First-principles data

With HSE06, we obtain for O-deficient site (V_O) with added H close to the a-HfO2/a-InGa3Zn2O8 interface (5.8 Å from interface 1 on the amorphous HfO2 side) (remark: one site in one model; a lower structure may be missing; the passivant doesn't stay bonded at the defect; not checked against measurements) a binding energy of H relative to interstitial H at 3.8 Å into the amorphous HfO2, positive for bound, EF at the a-InGa3Zn2O8 VBM of -0.11 eV, a H binding energy relative to interstitial H 3.8 Å into a-HfO2, positive if bound, EF at midgap of a-InGa3Zn2O8 of -0.11 eV and an energy to release H to an interstitial site 3.8 Å into amorphous HfO2, Fermi level at the CBM of amorphous InGa3Zn2O8 of -0.11 eV.